{"formula": "Ir3SmB2", "sg": "P6/mmm", "xc": "r2SCAN", "reflectance dip wavelength [nm]": 430, "reflectance at the dip [%]": 44}
{"formula": "V2PdSrO8", "sg": "P-3m1", "xc": "r2SCAN", "elastic shear modulus [GPa]": 19.5, "elastic modulus (E) [GPa]": 54.2, "Poisson ratio": 0.39, "mass density [g cm⁻³]": 3.98, "B [GPa]": 80.3, "A^U": 6.7}
{"formula": "MnTmCsTe3", "sg": "Cmcm", "xc": "r2SCAN+rVV10", "atomic volume [Å³/atom]": 35}
{"formula": "InFeZn3O6", "sg": "R3m", "xc": "r2SCAN+U", "separation of the two highest valence bands in the VBM spin channel [eV]": 0.00}
{"formula": "Na3CrSiO7C", "sg": "P21/m", "xc": "r2SCAN+U", "3d-projected electron count per Cr site in the occupied bands": 4.1, "Cr 3d-band center vs. VBM (occupied states) [eV]": -2.06, "3p-projected electron count per Si site in the occupied bands": 0.9, "Si 3p-band center vs. VBM (occupied states) [eV]": -4.48, "2p-projected electron count per C site in the occupied bands": 1.4, "C 2p-band center vs. VBM (occupied states) [eV]": -7.30}
{"formula": "Zn5RhHf6", "sg": "Immm", "xc": "r2SCAN", "ε2^inter(0.5 eV)": 52, "ε2^inter(0.75 eV)": 46, "ε2^inter(1 eV)": 45, "ε2^inter(1.25 eV)": 35, "ε2^inter(1.5 eV)": 28, "ε2^inter(2 eV)": 22}
{"formula": "CdSbAt", "sg": "P21/m", "xc": "r2SCAN+rVV10", "average Bader volume per Cd atom [Å^3]": 26.0, "average Bader volume per Sb atom [Å^3]": 37.5, "average Bader volume per At atom [Å^3]": 53.4}
{"formula": "KNiH9C2O10", "sg": "P-1", "xc": "r2SCAN+U shifted to the HSE06 gap", "long-wavelength limit of the optical refractive index n∞": 1.55, "optical dielectric constant": 2.41, "index of refraction at 589 nm": 1.56, "optical birefringence (λ → ∞)": 0.143, "refractive-index anisotropy at 589 nm": 0.149, "Abbe number Vd": 71}
{"formula": "Y2Ni4GeSb3", "sg": "P-4m2", "xc": "r2SCAN", "CIE L*": 76, "redness (a*)": -1, "color parameter b*": 3, "colour coordinate C* (CIELAB)": 3}
{"formula": "Ga2Mg4Y", "sg": "Cmmm", "xc": "r2SCAN", "hyperbolic spectral bandwidth Δ(ħω) [eV]": 0.00, "avg. Im ε_inter for λ from 800 to 2500 nm": 35}
{"formula": "SrKPS4", "sg": "Pnma", "xc": "r2SCAN+rVV10", "3p-projected electron count per K site in the occupied bands": 6.0, "K 3p-band center vs. VBM (occupied states) [eV]": -13.04, "3p-projected electron count per P site in the occupied bands": 2.8, "3p-projected electron count per S site in the occupied bands": 4.9, "S 3p-band center vs. VBM (occupied states) [eV]": -1.96}
{"formula": "Pd3AgS4", "sg": "P42/m", "xc": "r2SCAN", "average Bader volume per Ag atom [Å^3]": 19.2, "average Bader volume per Pd atom [Å^3]": 17.3, "average Bader volume per S atom [Å^3]": 18.8}
{"formula": "Sn2Cr3Mn3O16", "sg": "Cm", "xc": "r2SCAN+U shifted to the HSE06 gap", "theoretical onset energy in excess of the band gap Eg [eV]": 0.06, "threshold energy for direct absorption of 10 per micrometer [eV]": 2.84, "direct optical absorption coefficient α at λ = 589 nm [per μm]": 0.00, "maximum theoretical PV efficiency for a 0.5-micrometer-thick absorber (direct absorption only) [%]": 17.9}
{"formula": "BaIrZnGa2", "sg": "P4/mmm", "xc": "r2SCAN", "ε2^inter(3 eV)": 18, "ε2^inter(5 eV)": 8.4}
{"formula": "ScCs2Te3", "sg": "Cmcm", "xc": "r2SCAN+rVV10", "CIE L*": 49, "redness (a*)": 6, "color parameter b*": -6, "colour coordinate C* (CIELAB)": 9}
{"formula": "Nb4CP2", "sg": "P-62m", "xc": "r2SCAN", "ε2^inter(3 eV)": 18, "ε2^inter(5 eV)": 11}
{"formula": "Ir2VNb5", "sg": "P-4m2", "xc": "r2SCAN", "theoretical E_gap [eV]": 0.0}
{"formula": "Tl2NaBr3", "sg": "Immm", "xc": "HSE06", "theoretical Eg^dir [eV]": 3.37, "bandgap calculated with spin–orbit coupling (SOC) [eV]": 2.77, "theoretical lowest direct bandgap including spin-orbit interaction [eV]": 3.14}
{"formula": "PuMnSrO6", "sg": "P-31c", "xc": "r2SCAN", "atomic volume [Å³/atom]": 14}
{"formula": "Al3Ta3C", "sg": "Fd-3m", "xc": "r2SCAN", "average QTAIM charge of Ta [e]": 0.82, "average QTAIM charge of Al [e]": -0.16, "average QTAIM charge of C [e]": -2.00}
{"formula": "PtSr2Si2", "sg": "C2/m", "xc": "r2SCAN", "average QTAIM charge of Sr [e]": 1.33, "average QTAIM charge of Pt [e]": -1.81, "average QTAIM charge of Si [e]": -0.43}
{"formula": "RhCoF6", "sg": "C2", "xc": "HSE06", "theoretical Eg^dir [eV]": 1.12}
{"formula": "Cs2KAm2Si4O14", "sg": "Cmmm", "xc": "r2SCAN", "5p-projected electron count per Cs site in the occupied bands": 5.9, "occupied Cs 5p band center relative to the Fermi level [eV]": -7.78, "3p-projected electron count per K site in the occupied bands": 5.9, "occupied K 3p band center relative to the Fermi level [eV]": -12.40, "6d-projected electron count per Am site in the occupied bands": 1.4, "occupied Am 6d band center relative to the Fermi level [eV]": -4.09}
{"formula": "MgSr2S3", "sg": "P-3m1", "xc": "r2SCAN", "theoretical E_gap [eV]": 2.9}
{"formula": "calcium-ferrite-type Co2CaO4", "xc": "r2SCAN+U", "average QTAIM charge of Ca [e]": 1.55, "average QTAIM charge of Co [e]": 1.48, "average QTAIM charge of O [e]": -1.13}
{"formula": "Bi3AsS3", "sg": "P21/m", "xc": "r2SCAN+rVV10 shifted to the HSE06 gap", "long-wavelength limit of the optical refractive index n∞": 4.88, "optical dielectric constant": 23.8, "index of refraction at 589 nm": 4.43, "optical birefringence (λ → ∞)": 1.505, "refractive-index anisotropy at 589 nm": 0.987, "threshold energy for direct absorption of 1 per micrometer [eV]": 0.84}
{"formula": "C14H8N2S2", "sg": "P21/c", "xc": "r2SCAN+rVV10", "splitting of the top two valence bands [eV]": 0.08}
{"formula": "Sn2BaO3", "sg": "Pnn2", "xc": "r2SCAN", "mass density [g cm⁻³]": 5.47}
{"formula": "MnLi2GeO4", "sg": "Pmn21", "xc": "HSE06", "theoretical E_gap [eV]": 4.0}
{"formula": "Ga6CuIrBa2", "sg": "R-3m", "xc": "r2SCAN", "ε2^inter(3 eV)": 13, "ε2^inter(5 eV)": 5.8}
{"formula": "Y3AuGe3", "sg": "C2/m", "xc": "r2SCAN", "avg. Im ε_inter for λ from 800 to 2500 nm": 33}
{"formula": "Bi2AgZr6", "sg": "P-62m", "xc": "r2SCAN", "closest Zr–Ag contact distance [Å]": 2.75, "closest Zr–Bi contact distance [Å]": 3.02}